Task: estimate the HSE06 result for MgHg2STeSe (space group Cm, #8) (remark: doubtful: it includes the strain energy of another functional's geometry).
Answer: energy of mixing from MgHg2STe2 and MgHg2SSe2 in the P3m1 structure 3.898 meV/atom